Simulation summary

| formula | space group | system | method | remark | result |
|---|---|---|---|---|---|
| α-cristobalite SiO2(101) with 4.9 single silanols per nm² | - | C atom (in CHMnO2; bonded to H and 2 O) of the adsorbed product of the step O-Mn(EtCp)* + HCOOH → O-Mn(O2CH)* + EtCpH (earlier: Mn(EtCp)2 binds at O-H and loses EtCp as EtCpH), coverage 0.61 per nm² | r2SCAN ΔSCF on r2SCAN+rVV10 geometries | not checked against measurements; the product may have lower forms; less sure, as electrons probably drifted into a level that the hole pulls down | C 1s XPS chemical shift with respect to C bound to H and 2 O in gas-phase HCOOH -1.40 eV; screening contribution to the C 1s CLS with respect to C bonded to H and 2 O in HCOOH(g) -1.42 eV |
| diamond (C) | - | Rh on a lattice site, charge +1, atom: C with 4 C at 1.50 to 1.56 Å and 1 Rh at 2.57 Å, 2.6 Å from the defect | HSE06 ΔSCF on r2SCAN geometries | such values missed their lab check; one k-point can split like atoms by about 0.3 eV | C 1s XPS chemical shift relative to the defect-free host 0.86 eV |
| a-HfO2 (6.7 F/nm²) | - | C atom (bonded to H, O and 2 C) of intact adsorbed iPrOH, θ = 0.84 nm⁻² | PBEsol ΔSCF on r2SCAN+rVV10 geometries | not checked against measurements; one small patch, and a learned potential made the glass; the surface is metastable, as it has a lower form; a bond of the surface opens | core-level C 1s binding-energy shift relative to C bonded to H, O and 2 C in gaseous iPrOH 0.22 eV |
| pristine ruthenium (0001) substrate | - | C atom (bonded to H, 2 C and Co; C-C 1.42 to 1.43 Å, C-Co 2.09 Å; one of 5 alike) of intact adsorbed CoCp2, θ = 0.99 nm⁻² | r2SCAN ΔSCF on r2SCAN+rVV10 geometries | not checked against measurements; may be in another magnetic state; a charge-transfer final state, so the main line may lie higher | XPS chemical shift of C 1s vs. C bonded to 4 H in CH4(g) (adsorbate-free surface work function added) -1.60 eV; final-state (FS) term of the C 1s CLS (ref. C bound to 4 H in CH4 gas, adsorbate-free surface WF added) -4.67 eV |
| ordered Hf0.5Zr0.5O2 | Pc | defect pair of substitutional C on the O site and substitutional Y on the Hf site, polar orthorhombic phase, Hf and Zr in alternate (001) planes, charge -1, on the O site with 2 Hf at 2.12 to 2.24 Å and 2 Zr at 2.15 to 2.26 Å, atom: C with 1 O at 1.58 Å, 1 Hf at 2.12 Å, 2 Zr at 2.12 to 2.32 Å and 1 Y at 2.45 Å, part of the defect | PBEsol ΔSCF on r2SCAN geometries | such values missed their lab check | C 1s binding energy minus that of carbon substituting for oxygen in charge state -2 2.44 eV |
| pristine tungsten (110) substrate | - | C atom (bonded to 3 H and N; C-N 1.44 Å; one of 4 alike) of intact adsorbed Sn(NMe2)4, θ = 0.88 nm⁻² | PBEsol ΔSCF on r2SCAN+rVV10 geometries | not checked against measurements; at best metastable, as a reacted form is lower | C 1s BE shift vs. C bonded to 3 H and N in Sn(NMe2)4(g) (WF of adsorbate-free surface added) -1.00 eV |
| SiO2 on a 4H-SiC(1-100) substrate | - | C atom (bonded to 1 C at 1.56 Å and 3 Si at 1.90 to 1.95 Å; bonded to the added C; 1.1 Å into the 4H-SiC from the interface) at interstitial C (charge -1; spin moment 1 μB; 0.9 Å into the 4H-SiC from the interface) in a stack | PBEsol ΔSCF on HSE06 geometries | atoms' shifts narrowly missed their lab check; one small model of the interface; the mean of any spin-split line; includes a wider rearrangement of the stack; atoms move off their sites | C 1s CLS vs. the mean BE inside defect-free 4H-SiC 0.29 eV |
| bare Pt(111) | - | C atom (in CH3; bonded to 3 H, and to Pt of the surface; one of 3 alike) of the adsorbed product of the step AlMe2* → AlMe* + Me* (earlier: AlMe3 monomer dissociates at its bond to Me), coverage 0.94 per nm² | r2SCAN ΔSCF on r2SCAN+rVV10 geometries | not checked against measurements; one Me had left the Al atom beforehand, which the equation doesn't show; the program warned about the relaxation's electronic state; the product may have lower forms | C 1s CLS (reference: C bonded to 3 H and Al in TMAl gas, WF of the adsorbate-free surface added) -0.80 eV; initial-state part of the C 1s shift (relative to C bonded to 3 H and Al in gaseous AlMe3, after adding the adsorbate-free surface's work function) 2.13 eV; final-state (screening) part of the C 1s shift (relative to C bonded to 3 H and Al in gaseous AlMe3, after adding the adsorbate-free surface's work function) -2.93 eV |
| gaseous propene | - | C atom (bonded to H and 2 C), one molecule in free space | CCSD(T) with a fixed core hole on r2SCAN+rVV10 geometries | - | C 1s core-level shift with respect to C bound to 4 H atoms in gaseous CH4 -0.11 eV |
| pristine GaN (10-10) facet | - | C atom (bonded to 3 H and N; one of 2 alike) of intact adsorbed SiMe3(NMe2), θ = 1.01 nm⁻² | PBEsol ΔSCF on r2SCAN+rVV10 geometries | not checked against measurements; at best metastable, as a reacted form is lower | C 1s binding energy shift vs. C bound to 3 H and N in gas-phase DMATMS -0.27 eV |
| hydroxylated (111) surface of MgO with a bridging OH coverage of 13.1 nm⁻² | - | C atom (in C5H7O2, which has no bond to the surface; bonded to 3 H and C; one of 2 alike) of reacted acetylacetone (enol) (split into C5H7O2 (with no bond to the surface) and H (on O)), θ = 1.09 nm⁻² | HSE06 ΔSCF on r2SCAN+rVV10 geometries | not checked against measurements; other products may be lower | core-level C 1s binding-energy shift relative to C bonded to 3 H and C in gaseous Hacac, a mean over 2 such atoms -2.41 eV |
| β-Si3N4(0001) with 6.0 NH2 and 6.0 NH per nm² | - | C atom (in C8H21N3Ta; bonded to 2 H, N and C; one of 2 alike) of the adsorbed product of the step N-Ta(NtBu)(NEt2)2* + NH3 → N-Ta(NtBu)(NH2)(NEt2)* + HNEt2 (earlier: Ta(NtBu)(NEt2)3 binds at N-H and loses NEt2 as HNEt2), coverage 0.67 per nm² | PBEsol ΔSCF on r2SCAN+rVV10 geometries | not checked against measurements; the product may have lower forms | core-level C 1s binding-energy shift (relative to C bonded to 2 H, N and C in gaseous Ta(NtBu)(NEt2)3, a mean over 6 such atoms) -0.75 eV |
| pristine molybdenum (110) substrate | - | C atom (bonded to 3 H and N) of intact adsorbed MeNH2, θ = 0.89 nm⁻² | RPBE ΔSCF on r2SCAN+rVV10 geometries | not checked against measurements | core-level C 1s binding-energy shift (relative to C bonded to 3 H and N in gaseous MeNH2, after adding the adsorbate-free surface's work function) -1.18 eV |
| bare β-Ga2O3(010) | - | C atom (in CH3; bonded to 3 H, and to Ga of the surface) of reacted AlMe2Cl (split into CH3AlCl (on Ga and O) and CH3 (on Ga)), coverage 0.73 per nm² | HSE06 ΔSCF on r2SCAN+rVV10 geometries | not checked against measurements; the surface is metastable, as it has a lower form; other products may be lower | C 1s binding energy shift relative to C bonded to 3 H and Al in gas-phase AlMe2Cl -0.83 eV |
| 4H-SiC | P63mc | interstitial C next to interstitial F, 4H polytype, charge -3, atom: C with 1 C at 1.49 Å and 4 Si at 1.71 to 2.18 Å, part of the defect | r2SCAN ΔSCF | such values missed their lab check | C 1s core-level binding energy shift relative to the average over C sites in the perfect crystal -3.07 eV; C 1s BE shift due to initial-state effects, relative to the pristine bulk value averaged over C sites -2.82 eV; screening contribution to the C 1s binding-energy shift vs. the carbon site average in the pristine crystal -0.25 eV |
| pristine tantalum (110) substrate | - | C atom (in C3H9Si; bonded to 3 H and Si, and to Ta of the surface; one of 2 alike) of reacted SiMe3Cl (split into C3H9Si (on Ta) and Cl (on Ta)), θ = 0.81 nm⁻² | r2SCAN ΔSCF on r2SCAN+rVV10 geometries | not checked against measurements; other products may be lower | C 1s core-level shift relative to C bonded to 3 H and Si in gas-phase SiMe3Cl (adsorbate-free surface's work function added) -1.35 eV; initial-state part of the C 1s shift (relative to C bonded to 3 H and Si in gaseous SiMe3Cl, after adding the adsorbate-free surface's work function) 1.57 eV; final-state (screening) part of the C 1s shift (relative to C bonded to 3 H and Si in gaseous SiMe3Cl, after adding the adsorbate-free surface's work function) -2.92 eV |